- Mn at the coincidence-site-lattice interface Ru(0001)/β-Si3N4(0001), most stable solute position, Γ = 1/1.58 atoms/nm², 25:3 interface supercell, twisted by 30°, Si3N4 lattice strained 2.6% and 2.6%: DFT-r2SCAN (remark: an idealized interface, with no sites tried inside the Si3N4) shortest Mn-N distance from the solute 2.00 Å, shortest Mn-Ru distance from the solute 2.62 Å, Bader charge of the Mn solute 0.91 e, Hirshfeld magnetic moment of the Mn solute 3.53 μB, Voronoi volume of the Mn solute 14.8 Å³
- Mn segregant at the N-terminated Cu(111)/TiN(111) coincidence interface, most stable solute position, Γ = 1/0.66 atoms/nm², 4:3 interface supercell, twisted by 30°, TiN lattice strained -2.4% and -2.4%: DFT-r2SCAN (remark: an idealized interface, with no sites tried inside the TiN) shortest Mn-N distance from the solute 2.03 Å, shortest Mn-Cu distance from the solute 2.53 Å, Bader charge of the Mn solute 1.03 e, Hirshfeld magnetic moment of the Mn solute 3.78 μB, Voronoi volume of the Mn solute 11.0 Å³
- Mn at the coincidence interface of Ir(111) with β-Si3N4(0001), most stable site, one solute atom per 1.60 nm², matched at 25:3 surface cells, rotated by 30°, Si3N4 strained by 3.2% and 3.2%: DFT-r2SCAN (remark: an idealized interface, with no sites tried inside the Si3N4) shortest Mn-N distance from the solute 2.23 Å, shortest Mn-Ir distance from the solute 2.61 Å, Bader charge of the Mn solute 1.11 e, Hirshfeld magnetic moment of the Mn solute 3.97 μB, Voronoi volume of the Mn solute 16.1 Å³